Relaxed structures from a DFT study of As on Si's site near the interface of SiO2 on Si0.75Ge0.25(001) strained to Si

They can include metastable forms and reference structures, such as a clean host or a free molecule. Learned potentials proposed many of the starting structures, and made any amorphous part.

A periodic cell (AsGe20H6O69Si112, net moment 1 μB), relaxed in r2SCAN:
208
Lattice="10.8886 0 0 0 10.8886 0 0.5327 0.1803 30.2467" pbc="T T T"
O 2.841 8.212 0.137
O 8.352 2.72 0.235
Si 4.434 4.116 0.618
Si 1.685 7.114 0.578
Si 3.967 9.332 0.608
Si 1.3 1.302 0.7
Si 7.28 1.569 0.743
Si 7.473 7.388 0.748
Si 9.167 9.107 0.74
Si 9.461 3.793 0.831
Si 2.842 5.427 1.824
Si 2.855 0.059 1.943
Si 5.604 8.22 1.929
Si 5.711 2.775 2.036
Si 8.34 5.538 1.957
Si 0.123 8.213 1.952
Si 8.32 10.861 2.082
Si 0.072 2.631 2.17
Si 4.225 6.793 3.241
Si 4.236 1.421 3.307
Si 1.525 4.096 3.303
Si 1.497 9.575 3.319
Si 7.019 4.165 3.382
Si 9.721 6.823 3.361
Si 6.874 9.57 3.392
Si 9.636 1.297 3.506
Si 2.892 8.195 4.634
Si 2.898 2.783 4.691
Ge 0.162 5.434 4.745
Ge 5.555 5.466 4.725
Si 8.319 8.209 4.694
Ge 5.529 0.043 4.771
Si 8.333 2.777 4.766
Ge 0.154 10.843 4.819
Ge 1.538 1.425 6.134
Si 4.207 4.104 6.137
Ge 1.553 6.864 6.111
Ge 6.962 6.863 6.127
Si 4.174 9.525 6.122
Ge 6.946 1.435 6.158
Si 9.68 4.088 6.164
Si 9.636 9.505 6.166
Si 0.146 2.759 7.542
Si 5.562 2.784 7.53
Si 2.888 5.479 7.518
Si 8.319 5.458 7.508
Si 0.132 8.182 7.513
Si 5.564 8.221 7.509
Si 2.863 10.902 7.512
Si 8.322 10.917 7.518
Si 4.197 1.412 8.855
Si 9.65 1.409 8.898
Si 1.528 4.113 8.876
Si 6.958 4.111 8.881
Si 9.663 6.829 8.867
Si 4.219 6.86 8.89
Si 1.494 9.544 8.866
Si 6.952 9.562 8.861
Si 8.308 8.195 10.218
Ge 5.569 10.942 10.222
Si 2.893 2.783 10.25
Si 8.307 2.782 10.28
Ge 5.584 5.468 10.273
Ge 11.016 5.45 10.256
Si 2.865 8.232 10.256
Ge 11.007 10.893 10.266
Ge 1.529 1.418 11.645
Si 9.61 9.525 11.633
Si 4.226 9.593 11.625
Ge 6.894 1.447 11.691
Si 4.224 4.11 11.683
Si 9.653 4.12 11.682
Ge 1.515 6.843 11.668
Ge 6.98 6.854 11.689
Si 2.948 0.085 13.023
Si 11.014 2.76 13.014
Si 5.554 8.244 12.997
Si 10.96 8.186 13.01
Si 8.224 10.857 12.983
Si 2.905 5.47 13.057
Si 8.345 5.482 13.108
Si 5.548 2.826 13.15
Si 9.559 1.372 14.249
Si 1.549 9.534 14.204
Si 1.531 4.086 14.369
Si 4.249 6.907 14.39
Si 6.891 9.532 14.416
Si 4.179 1.47 14.536
Si 6.977 4.166 14.513
Si 9.653 6.882 14.502
Si 11.096 10.959 15.39
Si 2.78 8.216 15.697
Si 8.343 2.693 15.782
Ge 11.075 5.446 15.769
Ge 5.569 10.928 15.833
Si 2.958 2.997 15.921
Ge 5.726 5.717 15.863
Si 8.219 8.211 15.851
O 1.063 1.223 16.157
O 10.595 10.079 16.659
Si 10.023 3.748 17.037
Si 4.111 4.617 17.072
Si 1.739 6.626 17.104
Si 4.011 9.618 17.072
Si 7.199 1.156 17.162
Si 9.206 9.634 17.356
Si 0.779 2.144 17.481
O 2.288 2.758 17.48
Ge 6.963 7.073 17.512
O 2.975 5.681 17.613
O 8.271 10.925 17.712
H 3.124 10.58 17.791
H 9.578 4.357 18.338
O 6.532 1.909 18.444
O 4.788 3.93 18.379
O 0.927 7.157 18.431
Si 5.381 8.535 18.602
O 9.749 8.917 18.728
O 0.367 1.25 18.778
As 0.658 8.817 18.999
Si 6.051 3.292 19.135
O 7.282 4.322 19.179
Si 8.072 5.733 19.392
O 5.924 9.84 19.461
O 4.742 7.523 19.73
Si 10.913 1.367 20.362
O 5.603 3.008 20.64
O 9.321 1.22 20.673
O 0.48 8.412 20.723
O 0.551 2.804 20.838
O 7.917 6.122 20.99
Si 5.685 10.35 20.988
O 0.757 0.135 21.141
O 4.6 0.648 21.16
Si 4.661 7.597 21.351
O 3.097 2.772 21.467
O 7.087 10.898 21.535
Si 4.59 2.211 21.596
O 1.673 5.038 21.566
Si 8.625 0.307 21.834
Si 1.661 3.427 21.829
O 3.13 7.308 21.759
O 5.134 9.074 21.826
Si 11.059 9.628 21.757
O 9.457 9.81 21.939
O 5.595 6.495 22.056
Si 7.084 5.963 22.383
Si 2.369 6.121 22.539
O 7.02 4.416 22.876
O 5.184 2.442 23.088
O 8.713 1.077 23.246
O 0.843 9.304 23.183
O 1.183 3.049 23.324
O 3.473 5.261 23.354
O 1.351 6.751 23.614
O 7.684 6.868 23.589
Si 6.194 3.437 23.878
H 1.709 3.334 24.079
Si 0.656 8.073 24.22
O 9.991 7.74 24.394
Si 8.111 1.207 24.733
O 7.173 2.524 24.782
O 5.345 4.37 24.894
Si 3.925 5.125 24.886
Si 8.585 7.175 24.899
O 7.26 10.753 25.108
O 2.751 4.217 25.545
O 4.055 6.582 25.561
O 1.277 8.483 25.64
O 9.361 1.426 25.736
O 8.778 5.784 25.721
O 7.958 8.31 25.882
O 5.457 8.836 25.939
H 2.761 10.517 25.971
Si 6.918 9.533 26.129
O 0.787 2.687 26.394
Si 4.566 7.669 26.649
Si 2.129 9.394 26.673
Si 10.181 2.231 26.866
Si 2.063 3.565 26.852
O 9.379 3.601 27.215
Si 9.005 5.183 27.207
O 3.28 8.413 27.296
O 3.157 2.614 27.557
O 5.324 4.16 27.641
O 6.968 10.185 27.621
O 1.668 4.775 27.838
O 5.432 6.843 27.751
O 1.143 9.984 27.813
O 10.22 6.029 27.899
O 5.415 1.454 27.953
O 7.637 5.376 28.039
O 10.367 1.192 28.101
Si 4.607 2.824 28.236
Si 6.055 5.455 28.316
Si 6.198 0.236 28.695
Si 0.609 5.547 28.779
Si 11.041 10.781 28.811
O 9.933 9.751 29.404
O 1.404 6.764 29.488
O 5.144 10.201 29.511
H 7.725 7.339 29.558
O 7.263 0.94 29.68
O 4.447 3.123 29.823
H 2.346 2.417 29.941
O 10.936 4.49 29.853
O 5.798 5.372 29.922
O 0.951 0.365 30.129

A periodic cell (AsGe20H6O69Si112, net moment 1 μB), relaxed in r2SCAN:
208
Lattice="10.8886 0 0 0 10.8886 0 0.5327 0.1803 30.2467" pbc="T T T"
O 2.849 8.209 0.139
O 8.358 2.716 0.237
Si 4.449 4.109 0.617
Si 1.698 7.107 0.584
Si 3.972 9.33 0.612
Si 1.305 1.301 0.704
Si 7.287 1.562 0.745
Si 7.479 7.383 0.748
Si 9.173 9.102 0.741
Si 9.468 3.786 0.834
Si 2.857 5.422 1.826
Si 2.856 0.053 1.949
Si 5.611 8.217 1.931
Si 5.716 2.766 2.039
Si 8.346 5.533 1.958
Si 0.13 8.206 1.952
Si 8.327 10.855 2.084
Si 0.078 2.627 2.176
Si 4.235 6.788 3.245
Si 4.239 1.414 3.31
Si 1.535 4.092 3.305
Si 1.499 9.568 3.324
Si 7.024 4.159 3.383
Si 9.727 6.817 3.363
Si 6.881 9.565 3.396
Si 9.642 1.292 3.508
Si 2.898 8.188 4.636
Si 2.903 2.777 4.695
Ge 0.17 5.429 4.747
Ge 5.561 5.46 4.73
Si 8.326 8.202 4.698
Ge 5.534 0.036 4.773
Si 8.337 2.771 4.766
Ge 0.156 10.837 4.825
Ge 1.545 1.417 6.137
Si 4.212 4.098 6.142
Ge 1.56 6.859 6.114
Ge 6.972 6.856 6.132
Si 4.179 9.517 6.125
Ge 6.95 1.429 6.16
Si 9.687 4.078 6.162
Si 9.636 9.501 6.174
Si 0.148 2.749 7.543
Si 5.566 2.776 7.534
Si 8.33 5.447 7.509
Si 2.891 5.471 7.524
Si 0.142 8.183 7.515
Si 5.569 8.213 7.512
Si 2.871 10.895 7.516
Si 8.314 10.909 7.528
Si 4.204 1.403 8.863
Si 9.653 1.397 8.9
Si 1.528 4.102 8.877
Si 6.965 4.102 8.882
Si 9.675 6.825 8.86
Si 4.227 6.853 8.894
Si 1.503 9.543 8.877
Si 6.938 9.559 8.878
Si 8.315 8.188 10.204
Si 2.892 2.769 10.251
Si 8.309 2.768 10.28
Ge 5.591 5.458 10.274
Ge 11.027 5.451 10.255
Si 2.881 8.23 10.263
Ge 5.549 10.932 10.259
Ge 11.01 10.89 10.276
Si 9.619 9.499 11.627
Ge 1.528 1.418 11.661
Ge 6.909 1.429 11.706
Si 4.228 4.092 11.676
Si 9.649 4.126 11.665
Ge 1.546 6.832 11.667
Ge 6.99 6.857 11.677
Si 4.197 9.591 11.681
Si 11.024 2.799 13
Si 10.967 8.149 12.996
Si 5.588 8.249 13.003
Si 8.256 10.836 12.988
Si 5.536 2.805 13.146
Si 2.942 5.469 13.062
Si 8.337 5.472 13.093
Si 2.867 10.946 13.095
Si 9.596 1.393 14.209
Si 1.434 9.506 14.299
Si 1.523 4.125 14.372
Si 4.3 6.909 14.396
Si 6.93 9.515 14.443
Si 4.166 1.446 14.536
Si 6.952 4.176 14.489
Si 9.67 6.847 14.48
Si 10.899 10.878 15.507
Si 8.305 2.683 15.692
Si 2.809 8.2 15.675
Ge 11.076 5.471 15.827
Ge 5.56 10.9 15.835
Si 2.97 3.027 15.872
Ge 5.799 5.752 15.911
Si 8.351 8.226 15.869
O 1.044 0.908 16.39
Si 10.012 3.66 16.895
Si 9.469 9.902 17.027
Si 7.204 1.155 17.109
Si 4.133 4.629 17.05
Si 1.795 6.669 17.126
Si 4.056 9.542 17.094
O 2.252 2.755 17.383
Si 0.765 2.098 17.458
O 2.995 5.67 17.623
Ge 7.141 7.07 17.588
O 8.335 10.959 17.603
H 3.184 10.442 17.903
O 4.768 3.856 18.331
O 10.387 9.468 18.318
O 6.533 1.85 18.426
O 1.218 7.407 18.461
Si 5.48 8.503 18.617
O 0.38 1.393 18.862
Si 6.029 3.231 19.094
O 7.268 4.248 19.124
O 9.673 5.263 19.235
As 10.642 7.982 19.27
Si 8.08 5.611 19.397
O 5.949 9.857 19.454
O 4.861 7.498 19.766
H 10.089 4.705 19.909
Si 10.878 1.549 20.41
O 5.569 2.998 20.606
O 0.685 8.708 20.595
O 9.283 1.385 20.695
O 0.455 3.031 20.854
O 7.883 6.08 20.959
Si 5.688 10.395 20.965
O 4.559 0.657 21.134
O 0.75 0.404 21.279
O 3.04 2.808 21.416
Si 4.721 7.635 21.375
O 1.709 5.158 21.525
O 7.073 10.999 21.506
Si 4.533 2.225 21.558
Si 11.112 9.81 21.682
O 9.477 9.872 21.718
Si 8.623 0.368 21.786
Si 1.654 3.549 21.815
O 3.184 7.391 21.779
O 5.201 9.114 21.833
O 5.614 6.531 22.132
Si 7.096 5.952 22.38
Si 2.392 6.217 22.538
O 7.008 4.4 22.853
O 5.113 2.471 23.054
O 0.801 9.42 23.134
O 8.759 0.995 23.263
O 1.183 3.2 23.316
O 3.443 5.311 23.369
O 7.774 6.839 23.555
O 1.335 6.863 23.56
Si 6.162 3.425 23.844
H 1.744 3.425 24.067
Si 0.655 8.192 24.175
O 10 7.846 24.411
Si 8.104 1.18 24.723
O 7.143 2.483 24.712
O 5.336 4.368 24.871
Si 3.918 5.13 24.89
Si 8.621 7.192 24.89
O 7.249 10.735 25.111
O 2.748 4.203 25.536
O 4.048 6.572 25.589
O 1.328 8.605 25.568
O 9.33 1.442 25.744
O 8.853 5.805 25.707
O 7.926 8.286 25.873
O 5.436 8.835 25.954
Si 6.904 9.519 26.134
H 2.833 10.586 26.057
O 0.784 2.673 26.391
Si 4.548 7.67 26.671
Si 2.151 9.446 26.678
Si 2.058 3.555 26.847
Si 10.171 2.236 26.867
O 9.387 3.618 27.213
Si 9.022 5.201 27.2
O 3.256 8.413 27.303
O 3.16 2.613 27.553
O 5.324 4.163 27.632
O 6.966 10.176 27.625
O 1.659 4.77 27.824
O 5.412 6.849 27.778
O 1.128 10 27.803
O 5.421 1.455 27.948
O 10.222 6.039 27.924
O 7.632 5.4 27.992
O 10.349 1.199 28.103
Si 4.611 2.825 28.231
Si 6.057 5.457 28.311
Si 6.2 0.235 28.696
Si 0.617 5.54 28.786
Si 11.033 10.791 28.811
O 9.933 9.754 29.406
O 1.423 6.749 29.494
O 5.142 10.205 29.513
H 7.731 7.333 29.558
O 7.268 0.938 29.679
O 4.454 3.124 29.817
O 10.948 4.476 29.855
O 5.828 5.354 29.919
H 2.359 2.418 29.951
O 0.95 0.376 30.124

A periodic cell (AsGe20H6O69Si112, net moment 1 μB), relaxed in r2SCAN:
208
Lattice="10.8886 0 0 0 10.8886 0 0.5327 0.1803 30.2467" pbc="T T T"
O 2.825 8.213 0.139
O 8.335 2.721 0.238
Si 4.435 4.111 0.627
Si 1.672 7.111 0.58
Si 3.951 9.331 0.615
Si 1.299 1.302 0.702
Si 9.164 9.113 0.746
Si 7.268 1.568 0.753
Si 9.448 3.792 0.829
Si 7.466 7.394 0.753
Si 2.834 5.426 1.826
Si 5.593 8.223 1.934
Si 2.847 0.062 1.955
Si 8.333 5.542 1.961
Si 0.116 8.215 1.961
Si 5.705 2.776 2.053
Si 8.312 10.864 2.091
Si 0.055 2.626 2.17
Si 4.212 6.797 3.247
Si 4.224 1.426 3.321
Si 1.51 4.097 3.305
Si 1.486 9.581 3.329
Si 7.011 4.173 3.392
Si 9.709 6.829 3.371
Si 6.861 9.575 3.4
Si 9.622 1.304 3.516
Si 2.881 8.202 4.644
Si 2.883 2.791 4.701
Ge 5.542 5.475 4.734
Si 8.306 8.216 4.704
Ge 5.519 0.049 4.783
Si 8.321 2.786 4.778
Ge 0.151 5.44 4.754
Ge 0.142 10.852 4.829
Ge 1.523 1.436 6.146
Si 4.191 4.117 6.148
Ge 1.538 6.876 6.123
Ge 6.947 6.873 6.139
Si 4.159 9.535 6.134
Ge 6.932 1.446 6.171
Si 9.666 4.097 6.176
Si 9.621 9.518 6.175
Si 5.547 2.799 7.542
Si 2.873 5.494 7.533
Si 8.304 5.468 7.521
Si 5.549 8.232 7.523
Si 11.005 8.199 7.526
Si 2.849 10.915 7.525
Si 8.31 10.93 7.532
Si 11.019 2.772 7.557
Si 4.181 1.43 8.867
Si 9.634 1.425 8.917
Si 1.51 4.13 8.89
Si 6.939 4.126 8.9
Si 9.648 6.841 8.876
Si 4.202 6.878 8.91
Si 1.475 9.566 8.884
Si 6.938 9.576 8.872
Ge 5.557 0.073 10.231
Si 8.291 8.204 10.226
Si 2.877 2.803 10.264
Si 8.29 2.799 10.3
Ge 5.562 5.482 10.295
Ge 11 5.47 10.273
Si 2.845 8.254 10.274
Ge 10.995 10.92 10.293
Si 9.594 9.532 11.637
Si 4.205 9.627 11.634
Ge 1.514 1.459 11.676
Ge 6.875 1.463 11.71
Si 4.196 4.128 11.709
Si 9.632 4.146 11.702
Ge 1.501 6.861 11.69
Ge 6.961 6.871 11.707
Si 2.944 0.127 13.047
Si 11.005 2.817 13.048
Si 10.943 8.205 13.027
Si 5.525 8.268 12.998
Si 8.211 10.862 12.984
Si 2.883 5.493 13.094
Si 8.318 5.495 13.136
Si 5.522 2.843 13.171
Si 9.552 1.39 14.227
Si 1.545 9.559 14.2
Si 4.233 6.939 14.412
Si 6.853 9.555 14.412
Si 1.493 4.154 14.451
Si 6.938 4.177 14.541
Si 9.624 6.905 14.519
Si 4.155 1.52 14.589
Si 11.104 0.113 15.369
Si 2.751 8.237 15.712
Si 8.323 2.681 15.757
Si 8.167 8.218 15.835
Ge 11.015 5.521 15.88
Ge 5.691 5.745 15.901
Ge 5.552 10.943 15.851
Si 2.927 3.066 15.995
O 1.082 1.239 16.163
O 10.583 10.099 16.611
Si 9.958 3.737 17.015
Si 4.004 9.623 17.093
Si 7.216 1.139 17.161
Si 4.056 4.71 17.157
Si 1.668 6.759 17.23
Si 9.209 9.615 17.303
Si 0.728 2.161 17.478
O 2.225 2.808 17.533
Ge 6.964 7.076 17.553
O 2.912 5.771 17.73
O 8.277 10.896 17.731
H 3.145 10.588 17.84
O 6.533 1.94 18.407
O 4.834 4.03 18.421
Si 5.366 8.511 18.618
O 9.815 8.767 18.573
O 11.2 1.233 18.743
As 0.747 8.687 18.796
Si 6.119 3.34 19.105
O 7.414 4.308 19.116
O 9.655 5.725 19.213
Si 8.036 5.786 19.378
O 5.953 9.792 19.482
O 4.701 7.509 19.749
H 10.165 6.231 19.858
Si 10.916 1.25 20.336
O 0.524 8.201 20.536
O 5.702 3.051 20.621
O 9.331 1.104 20.69
O 0.588 2.648 20.889
O 7.793 6.216 20.944
Si 5.686 10.321 20.995
O 0.766 10.844 21.001
O 4.671 0.681 21.096
O 3.165 2.796 21.36
Si 4.588 7.596 21.368
Si 4.656 2.24 21.533
O 1.624 4.947 21.617
Si 11.078 9.428 21.572
O 7.101 10.777 21.6
Si 8.665 0.134 21.82
Si 1.708 3.323 21.828
O 3.069 7.231 21.765
O 5.009 9.096 21.821
O 9.472 9.613 21.77
O 5.54 6.544 22.126
Si 7.042 6.017 22.373
Si 2.355 6.03 22.572
O 7.02 4.459 22.834
O 5.205 2.455 23.041
O 0.856 9.126 23.005
O 8.836 0.824 23.268
O 1.343 2.88 23.336
O 3.492 5.184 23.355
O 7.693 6.896 23.571
O 1.351 6.643 23.675
Si 6.24 3.429 23.822
H 1.849 3.229 24.076
Si 0.668 8.023 24.17
O 10.004 7.726 24.403
O 7.277 2.489 24.623
Si 8.163 1.137 24.698
O 5.396 4.316 24.888
Si 3.972 5.072 24.885
Si 8.586 7.175 24.894
O 7.24 10.753 25.138
O 4.103 6.54 25.536
O 1.313 8.561 25.533
O 2.8 4.177 25.566
O 9.382 1.402 25.728
O 8.76 5.776 25.709
O 7.962 8.309 25.882
O 5.454 8.819 25.947
H 2.814 10.542 26.025
Si 6.912 9.521 26.144
O 0.793 2.687 26.394
Si 4.564 7.64 26.636
Si 2.138 9.397 26.645
Si 10.187 2.22 26.857
Si 2.071 3.554 26.865
O 9.371 3.587 27.193
Si 8.997 5.17 27.193
O 3.252 8.363 27.255
O 3.145 2.595 27.595
O 5.311 4.149 27.645
O 6.96 10.162 27.642
O 1.67 4.775 27.835
O 5.421 6.828 27.757
O 1.12 9.951 27.778
O 10.216 6.015 27.88
O 5.418 1.446 27.951
O 7.631 5.361 28.031
O 10.374 1.186 28.096
Si 4.605 2.81 28.249
Si 6.05 5.442 28.318
Si 6.19 0.226 28.704
Si 0.601 5.54 28.773
Si 11.053 10.771 28.795
O 9.943 9.758 29.414
O 1.386 6.757 29.493
O 5.123 10.202 29.516
H 7.719 7.34 29.563
O 7.249 0.931 29.695
O 4.464 3.107 29.838
O 10.917 4.482 29.842
O 5.801 5.361 29.925
H 2.35 2.449 29.976
O 0.999 0.359 30.09

A periodic cell (AsGe20H6O69Si112, charge -1), relaxed in r2SCAN:
208
Lattice="10.8886 0 0 0 10.8886 0 0.5327 0.1803 30.2467" pbc="T T T"
O 2.855 8.21 0.138
O 8.364 2.723 0.24
Si 4.443 4.108 0.625
Si 1.704 7.112 0.59
Si 3.976 9.331 0.618
Si 1.31 1.29 0.693
Si 7.292 1.571 0.75
Si 7.488 7.384 0.749
Si 9.184 9.099 0.742
Si 9.476 3.784 0.853
Si 2.857 5.422 1.829
Si 2.863 0.057 1.949
Si 5.619 8.217 1.929
Si 5.722 2.773 2.042
Si 8.355 5.537 1.963
Si 0.139 8.211 1.959
Si 8.335 10.858 2.077
Si 0.085 2.611 2.177
Si 4.242 6.791 3.242
Si 4.248 1.419 3.311
Si 1.538 4.089 3.303
Si 1.508 9.575 3.327
Si 7.031 4.165 3.385
Si 9.737 6.822 3.366
Si 6.89 9.57 3.391
Si 9.647 1.287 3.511
Si 2.911 8.194 4.632
Si 2.914 2.785 4.694
Ge 0.182 5.433 4.746
Ge 5.571 5.469 4.728
Si 8.337 8.213 4.694
Ge 5.547 0.043 4.771
Si 8.348 2.776 4.763
Ge 0.165 10.842 4.829
Ge 1.553 1.428 6.135
Si 4.224 4.107 6.139
Ge 1.575 6.866 6.11
Ge 6.981 6.868 6.124
Si 4.191 9.525 6.119
Ge 6.963 1.438 6.157
Si 9.699 4.085 6.159
Si 9.646 9.506 6.176
Si 0.162 2.763 7.543
Si 5.583 2.789 7.529
Si 2.908 5.484 7.522
Si 8.344 5.462 7.494
Si 0.158 8.191 7.512
Si 5.583 8.225 7.506
Si 2.882 10.906 7.506
Si 8.331 10.922 7.527
Si 4.215 1.416 8.847
Si 9.693 6.828 8.849
Si 9.669 1.412 8.9
Si 1.547 4.117 8.875
Si 6.985 4.123 8.869
Si 4.245 6.868 8.891
Si 1.516 9.56 8.869
Si 6.953 9.571 8.87
Ge 5.56 0.061 10.241
Si 2.915 2.784 10.243
Si 8.342 8.203 10.185
Si 8.329 2.798 10.271
Ge 5.614 5.475 10.267
Ge 11.041 5.46 10.254
Si 2.894 8.248 10.253
Ge 11.034 10.911 10.277
Si 9.632 9.518 11.614
Ge 1.552 1.445 11.663
Ge 6.909 1.468 11.671
Si 4.251 4.109 11.666
Si 9.684 4.125 11.678
Ge 1.554 6.857 11.655
Ge 7.028 6.873 11.66
Si 4.205 9.616 11.667
Si 8.266 10.891 12.932
Si 11.057 2.798 13.037
Si 2.939 5.473 13.031
Si 10.983 8.177 12.993
Si 5.619 8.277 12.959
Si 2.89 0.089 13.099
Si 5.558 2.826 13.146
Si 8.375 5.49 13.083
Si 9.597 1.381 14.214
Si 4.326 6.913 14.307
Si 1.448 9.541 14.298
Si 1.552 4.159 14.4
Si 6.936 9.597 14.372
Si 7.031 4.149 14.469
Si 9.722 6.85 14.478
Si 4.174 1.487 14.556
Si 2.864 8.211 15.587
Si 10.921 10.901 15.557
Si 8.456 2.756 15.728
Si 8.386 8.333 15.733
Ge 5.8 5.728 15.789
Ge 5.604 10.959 15.835
Si 2.966 3.047 15.942
Ge 11.069 5.435 15.874
O 0.998 1.104 16.297
Si 1.864 6.697 17.044
Si 4.002 9.627 17.024
Si 7.278 1.236 17.09
Si 4.199 4.649 17.056
Si 9.482 9.902 17.079
Si 9.865 3.865 17.231
Ge 6.968 7.287 17.316
Si 0.657 2.236 17.443
O 2.195 2.83 17.428
O 3.071 5.723 17.587
O 8.348 10.981 17.604
H 3.063 10.558 17.713
O 1.37 7.583 18.337
O 6.613 1.95 18.4
O 4.935 4.019 18.359
O 10.192 9.31 18.436
O 8.019 6.58 18.612
Si 5.366 8.585 18.58
O 11.201 1.342 18.777
Si 6.091 3.265 19.182
As 10.711 7.766 19.182
O 5.865 9.886 19.472
O 7.31 4.224 19.551
Si 8.316 5.469 19.745
O 4.855 7.49 19.697
H 9.707 5.051 19.821
Si 10.835 1.431 20.336
O 5.439 2.845 20.578
O 0.56 8.48 20.633
O 9.241 1.272 20.661
O 0.443 2.862 20.877
Si 5.64 10.325 21.019
O 0.696 0.223 21.138
O 8.064 6.111 21.247
O 4.48 0.537 21.268
Si 4.718 7.537 21.312
O 2.982 2.7 21.545
O 1.676 5.047 21.535
Si 4.474 2.122 21.616
Si 11.03 9.673 21.634
O 7.021 10.942 21.557
O 3.174 7.273 21.697
O 9.404 9.785 21.75
Si 8.584 0.3 21.784
O 5.201 8.995 21.835
Si 1.576 3.443 21.851
O 5.605 6.412 22.041
Si 7.075 5.922 22.493
Si 2.379 6.131 22.501
O 6.986 4.359 22.934
O 5.119 2.396 23.083
O 0.746 9.342 23.101
O 8.745 0.971 23.249
O 1.072 3.166 23.362
O 3.445 5.261 23.357
O 1.345 6.805 23.537
O 7.543 6.828 23.762
Si 6.14 3.359 23.885
H 1.634 3.425 24.099
Si 0.602 8.107 24.131
O 9.943 7.725 24.327
Si 8.119 1.148 24.719
O 7.129 2.426 24.758
O 5.287 4.279 24.913
Si 3.905 5.097 24.88
Si 8.582 7.156 24.951
O 7.298 10.686 25.125
O 2.705 4.227 25.547
O 4.085 6.549 25.554
O 1.226 8.523 25.557
O 9.351 1.432 25.732
O 8.859 5.767 25.752
H 2.751 10.516 25.931
O 8.006 8.279 25.984
O 5.485 8.804 25.961
Si 6.946 9.496 26.169
O 0.776 2.674 26.419
Si 4.56 7.649 26.64
Si 2.1 9.389 26.608
Si 10.167 2.217 26.875
Si 2.051 3.56 26.861
Si 9.018 5.171 27.242
O 3.244 8.393 27.227
O 9.374 3.585 27.258
O 3.161 2.615 27.552
O 5.327 4.159 27.648
O 6.974 10.18 27.647
O 5.396 6.838 27.779
O 1.129 9.971 27.768
O 1.668 4.767 27.853
O 5.416 1.453 27.953
O 7.627 5.389 28.029
O 10.214 6.014 27.965
O 10.348 1.167 28.101
Si 4.608 2.823 28.237
Si 6.048 5.456 28.325
Si 6.2 0.241 28.705
Si 0.624 5.536 28.812
Si 11.051 10.762 28.793
O 9.955 9.73 29.403
O 1.423 6.758 29.502
O 5.143 10.21 29.521
H 7.742 7.336 29.558
O 7.265 0.952 29.684
O 4.451 3.12 29.825
H 2.355 2.42 29.948
O 10.978 4.471 29.89
O 5.812 5.362 29.932
O 0.987 0.352 30.093
